{"formula": "YbRh6P4", "sg": "P-6", "xc": "r2SCAN meta-GGA", "mean energy of the filled phosphorus 3p states measured from the Fermi level [eV]": -5.36}
{"formula": "Sm2MgIrO6", "sg": "P21/c", "xc": "r2SCAN meta-GGA", "energy offset ΔE to the next same-spin valence band [eV]": 0.00}